First-principles data

Compound & Space group & Functional & Remark & Result \\
\hline
monoclinic PmSCl & No. 14 & r²SCAN+rVV10 & - & abs(C$_{Q}$) for Cl 9.60 MHz; Cl NQR frequency ν$_{NQR}$ (highest line) 5.27 MHz \\
rhombohedral K$_{3}$CeSm$_{3}$S$_{8}$ & No. 166 & r²SCAN+rVV10 shifted to the HSE06 gap & 4f levels left out & computed E$_{onset}$ − E$_{g}$ 0.28 eV; absorption threshold for vertical transitions at α = 10 μm⁻¹ 3.16 eV; direct optical absorption coefficient α at λ = 589 nm 0.00 per μm; ideal solar cell efficiency for a 0.5 μm thick absorber with direct absorption only 6.8 % \\
orthorhombic Nb$_{6}$RhPt$_{5}$ & No. 71 & r²SCAN & - & interband ε$_{2}$ at 3 eV 17; interband ε$_{2}$ at 5 eV 14 \\
tetragonal FeCoPd$_{4}$ & No. 123 & r²SCAN & - & width of the photon-energy range with hyperbolic dispersion 0.00 eV; mean imaginary dielectric constant ε₂ due to interband transitions at wavelengths of 800 to 2500 nm 35 \\